low-density a-InGaZnO4 model with ρ = 4.75 g·cm⁻³, O atom (bonded to 3 In; 3.18 Å from the defect) at interstitial H (charge +1; as a hydroxyl; nearest metals In at 2.8 Å, In at 2.8 Å, Ga at 2.8 Å, In at 2.9 Å and Ga at 2.9 Å); r2SCAN (remark: such values missed their lab check; a learned potential made the glass); C_Q(¹⁷O): 5.47 MHz; EFG asymmetry parameter η: 0.66
amorphous 2:1:2 indium-gallium-zinc oxide, Ga atom (neighbours O at 1.81, 1.82, 1.86 and 1.91 Å; nearest metal Ga at 3.20 Å), defect-free, quenched sample 1; r2SCAN (remark: not checked against measurements; a learned potential made the glass); initial-state ΔBE(Ga 1s) vs. the Ga mean in the defect-free film: 0.30 eV
CH3NH2 on the Si-terminated (021) facet of TiSi2 in the C49 structure (axis convention a < c < b); rev-vdW-DF2; minimum adsorbate–surface N–Si distance: 2.03 Å; C-H bond length of the adsorbed species: 1.10 Å; C-N bond length of the adsorbed species: 1.49 Å; N-H bond length of the adsorbed species: 1.03 Å
solid Zr(C4H9Se)2(C5H5)2 (C4H9Se has SMILES CC(C)(C)[Se-]), molecular crystal, space group P41212, 4 formula units per primitive cell; rev-vdW-DF2 (remark: this method missed its lab check on differences between like compounds); ΔZPVE (solid → vapor): -4.5 kJ mol⁻¹
a-InGaO (In:Ga = 2:1), O atom (bonded to 3 In and 1 Ga; 2.50 Å from the defect) at an O vacancy holding two H (charge +2; as one H on metal and a hydroxyl; the missing O was bonded to 4 In; nearest metals In at 2.1 Å, In at 2.2 Å, In at 2.3 Å, In at 2.6 Å and In at 3.6 Å); r2SCAN (remark: such values missed their lab check; a learned potential made the glass); C_Q(¹⁷O): 2.51 MHz; EFG asymmetry parameter η: 0.69
interstitial hydrogen near the interface between amorphous HfO2 and the underlying amorphous InGaZn4O7, 2.7 Å into the amorphous HfO2 from interface 1, bonded to 1 O at charge +1, bonded to 1 Ga + 1 Zn at charge -1, Fermi level at the VBM of amorphous InGaZn4O7, against H2 molecules; HSE06 (remark: one site in one model; not checked against measurements); E_f (q = +1): -3.37 eV; E_f (q = 0): 2.40 eV
bare TiN(100), reaction Ru(tmm)(CO)3 → Ru(tmm)(CO)2* + CO* (Ru(tmm)(CO)3 = tricarbonyl(trimethylenemethane)ruthenium) at a full inhibitor layer of butanal (bound by butanal → C4H7O* + ½ H2; 5.6 per nm²), 1.78 nm² cell, gas at 10 Pa; transition-state theory on r2SCAN+rVV10 (remark: not checked against measurements; a higher saddle may lie on the way; from a constrained structure, not a true saddle; its electronic state is in doubt; the inhibitors move aside, over an unknown barrier; with estimated vibrations); Arrhenius parameter E_a for the rate constant from the adsorbed state at 250 °C: 2.51 eV; log10 of the prefactor of the reaction from the adsorbed state in s⁻¹ at 250 °C: 11.3; base-10 logarithm of the unimolecular rate constant from the adsorbed state in s⁻¹ at 250 °C: -12.8; log10 of the forward turnover frequency in s⁻¹ at 250 °C, neglecting the reverse reaction: -22.4
the Ca adatom on Al-terminated I4/mmm Al4Ca(112), ideal cut, lowest-energy termination; r2SCAN (remark: not checked against measurements); E_form^eff (T = 300 °C, vs. bulk crystal at exact stoichiometry): 0.98 eV